Calculated properties

## bare TiN(100) slab, reaction MoCl5 → MoCl4* + Cl* at a full inhibitor layer of benzenethiol (bound by PhSH → C6H5S* + ½ H2; 2.8 per nm²), less one molecule per cell,, surface cell area 1.78 nm²
rev-vdW-DF2//r²SCAN+rVV10 results
remark: not checked against measurements; an unconfirmed saddle; the inhibitors move aside, over an unknown barrier
TS energy relative to separated reactants: -3.71 eV
reaction barrier from the adsorbed state: 1.08 eV
ΔE_TS, inhibited minus uninhibited surface, each at its best site: 1.12 eV

## β-phase Si3N4 (0001) surface functionalized with NH2 at 6.0 groups/nm² and NH at 6.0 groups/nm², etch step (*N)2SiF2 + H2S(g) → (*N)SiF2(SH) + *NH (H2S breaking the Si-N back bond; once the site has reacted with 1 HF; the site also has a dative bond to *NH2), cell area 1.50 nm²
rev-vdW-DF2//r²SCAN+rVV10 results
remark: r2SCAN+rVV10 missed its lab check on barriers
activation energy E_a with respect to the adsorbed reactant state: 2.80 eV
barrier height relative to the separated reactants: 2.42 eV
ΔE‡_rev: 2.34 eV

## wurtzite ZnO(0001), hydroxylated (5.6 bridging OH nm⁻²), after HF uptake of 7.4 nm⁻², removal of one surface atom as H2O(g), 1.08 nm² supercell
rev-vdW-DF2//r²SCAN+rVV10 results
remark: not checked against measurements; a rebuilt layer, which a real surface needn't reach; an upper bound; the polar slab has an unscreened field
removal energy of the most easily removed site found, with surface species providing any ligands: 0.74 eV

## cubic indium phosphide (InP) [F-43m], compressed along the [100] axis, cell otherwise free to relax
r2SCAN results
E_strain at 12% compressive strain: 59.5 meV atom⁻¹
E_strain at 14% compressive strain: 78.6 meV atom⁻¹
E_strain at 16% compressive strain: 99.6 meV atom⁻¹
E_strain at 18% compressive strain: 122.4 meV atom⁻¹
E_strain at 20% compressive strain: 146.8 meV atom⁻¹
E_strain at 22% compressive strain: 172.7 meV atom⁻¹

## AlCl3 adsorbed on bare α-Al2O3(1-102), coverage 0.82 per nm², intact
HSE06-D3//r²SCAN+rVV10 results
remark: not checked against measurements
E(adsorbate/surface) − E(surface) − ½E(Al2Cl6): -3.21 eV

## tetragonal (P42/nmc) ZrO2 with Ga on 6.25% of the cation sites and compensating vacancies on 1.56% of the O sites, clamped to the polar phase's (001) plane at 0% biaxial strain, in its own lowest orientation, one quasi-random Zr30Ga2O63 cell
LDA results
remark: not checked against measurements
smallest of the three pseudocubic lattice parameters: 5.007 angstrom
median of the three pseudocubic lattice parameters: 5.011 angstrom
largest of the three pseudocubic cell lengths: 5.197 angstrom

## wurtzite AlN with Sc on 16.7% of the cation sites, (0001) film at -2% biaxial strain, one quasi-random Al40Sc8N48 cell
r²SCAN+rVV10 results
remark: not checked against measurements
piezoelectrically stiffened longitudinal sound velocity along the c axis: 10.35 km s⁻¹

## reaction HCO(a) → CH(a) + O(a) on δ-Ni2Si(100), Ni termination, b < a < c axis convention
RPBE//rev-vdW-DF2 results
remark: not checked against measurements
reaction energy at infinite separation of the adsorbed species: 0.05 eV